{"formula": "La2FeAgN", "sg": "P4/mmm, no. 123", "xc": "r²SCAN", "relative change in magnetic moment per unit volumetric strain, (dM/M)/(dV/V)": 0.87, "bulk modulus under hydrostatic loading [GPa]": 85.3}
{"formula": "NbCrP", "sg": "Pnma", "xc": "r²SCAN", "relative change in magnetic moment per unit volumetric strain, (dM/M)/(dV/V)": 2.05, "bulk modulus under hydrostatic loading [GPa]": 211}
{"formula": "Mg2MnGa3", "sg": "Cmcm", "xc": "r²SCAN", "relative change in magnetic moment per unit volumetric strain, (dM/M)/(dV/V)": 1.20, "bulk modulus under hydrostatic loading [GPa]": 62.4}
{"formula": "MnPdCu4", "sg": "C2/m, no. 12", "xc": "r²SCAN", "relative change in magnetic moment per unit volumetric strain, (dM/M)/(dV/V)": 0.24, "bulk modulus under hydrostatic loading [GPa]": 150}
{"formula": "Heusler Ir2MnGa", "xc": "r²SCAN", "relative change in magnetic moment per unit volumetric strain, (dM/M)/(dV/V)": 0.49, "bulk modulus under hydrostatic loading [GPa]": 237}
{"formula": "Ba2ScIrO6", "sg": "Fm-3m, no. 225", "xc": "r²SCAN", "relative change in magnetic moment per unit volumetric strain, (dM/M)/(dV/V)": 0.10, "bulk modulus under hydrostatic loading [GPa]": 164}
{"formula": "Sr3Fe2GaO9", "sg": "P-3m1, no. 164", "xc": "r2SCAN+U", "relative change in magnetic moment per unit volumetric strain, (dM/M)/(dV/V)": 0.75, "bulk modulus under hydrostatic loading [GPa]": 152}
{"formula": "Zr2Fe3Ga", "sg": "P63/mmc", "xc": "r²SCAN", "relative change in magnetic moment per unit volumetric strain, (dM/M)/(dV/V)": 1.23, "bulk modulus under hydrostatic loading [GPa]": 134}
{"formula": "Mg15Mn", "sg": "P-6m2", "xc": "r²SCAN", "relative change in magnetic moment per unit volumetric strain, (dM/M)/(dV/V)": 0.27, "bulk modulus under hydrostatic loading [GPa]": 40.5}
{"formula": "Mg2NiRh5B2", "sg": "P4/mbm", "xc": "r²SCAN", "relative change in magnetic moment per unit volumetric strain, (dM/M)/(dV/V)": 0.90, "bulk modulus under hydrostatic loading [GPa]": 199}
{"formula": "Ba3Sr3NbO8", "sg": "R-3m", "xc": "r²SCAN", "relative change in magnetic moment per unit volumetric strain, (dM/M)/(dV/V)": 4.17, "bulk modulus under hydrostatic loading [GPa]": 75.6}
{"formula": "VMoPt4", "sg": "Pmmm, no. 47", "xc": "r²SCAN", "relative change in magnetic moment per unit volumetric strain, (dM/M)/(dV/V)": 3.62, "bulk modulus under hydrostatic loading [GPa]": 268}
{"formula": "MnInHfS3", "sg": "Cmcm, no. 63", "xc": "r²SCAN", "relative change in magnetic moment per unit volumetric strain, (dM/M)/(dV/V)": 0.29, "bulk modulus under hydrostatic loading [GPa]": 37.6}
{"formula": "MgFeIr2", "sg": "Fm-3m, no. 225", "xc": "r²SCAN", "relative change in magnetic moment per unit volumetric strain, (dM/M)/(dV/V)": 0.35, "bulk modulus under hydrostatic loading [GPa]": 210}
{"formula": "La4RuSi", "sg": "C2/c, no. 15", "xc": "r²SCAN", "relative change in magnetic moment per unit volumetric strain, (dM/M)/(dV/V)": 5.73, "bulk modulus under hydrostatic loading [GPa]": 34.1}
{"formula": "ScNb3Fe8", "sg": "R3m, no. 160", "xc": "r²SCAN", "relative change in magnetic moment per unit volumetric strain, (dM/M)/(dV/V)": 1.23, "bulk modulus under hydrostatic loading [GPa]": 157}
{"formula": "Sc2MnSi2", "sg": "C2/m, no. 12", "xc": "r²SCAN", "relative change in magnetic moment per unit volumetric strain, (dM/M)/(dV/V)": 1.14, "bulk modulus under hydrostatic loading [GPa]": 100}
{"formula": "Dy5Sb3", "sg": "P63/mcm", "xc": "r2SCAN+rVV10", "remark": "4f moments left out", "relative change in magnetic moment per unit volumetric strain, (dM/M)/(dV/V)": 0.62, "bulk modulus under hydrostatic loading [GPa]": 74.9}
{"formula": "La8YMg2", "sg": "C2/m, no. 12", "xc": "r²SCAN", "relative change in magnetic moment per unit volumetric strain, (dM/M)/(dV/V)": 2.02, "bulk modulus under hydrostatic loading [GPa]": 26.7}
{"formula": "Sc3Ni7P4", "sg": "C2/m, no. 12", "xc": "r²SCAN", "relative change in magnetic moment per unit volumetric strain, (dM/M)/(dV/V)": 3.52, "bulk modulus under hydrostatic loading [GPa]": 174}
{"formula": "Ti6PdGaN2", "sg": "Fm-3m, no. 225", "xc": "r²SCAN", "relative change in magnetic moment per unit volumetric strain, (dM/M)/(dV/V)": 1.19, "bulk modulus under hydrostatic loading [GPa]": 185}
{"formula": "V6MnFe", "sg": "I4/mmm, no. 139", "xc": "r²SCAN", "relative change in magnetic moment per unit volumetric strain, (dM/M)/(dV/V)": 5.02, "bulk modulus under hydrostatic loading [GPa]": 119}
{"formula": "Ca2LaAg", "sg": "P4mm", "xc": "r²SCAN", "relative change in magnetic moment per unit volumetric strain, (dM/M)/(dV/V)": 0.48, "bulk modulus under hydrostatic loading [GPa]": 25.8}
{"formula": "La3CSb", "sg": "P63/mmc, no. 194", "xc": "r2SCAN+rVV10", "relative change in magnetic moment per unit volumetric strain, (dM/M)/(dV/V)": 5.21, "bulk modulus under hydrostatic loading [GPa]": 48.3}